Computed values

crystal	space group	case	theory	remark	true compressive stress (at 14% compressive strain) [GPa]	true compressive stress (at 16% compressive strain) [GPa]	true compressive stress (at 18% compressive strain) [GPa]	true compressive stress (at 20% compressive strain) [GPa]	true compressive stress (at 22% compressive strain) [GPa]	true compressive stress (at 24% compressive strain) [GPa]
tantalum trialuminide (TaAl₃)	I4/mmm	D022 structure, in compression along [110], other stresses relaxed	r2SCAN meta-GGA	past the first instability in r2SCAN	84.2	105.1	129.8	158.2	191.3	228.5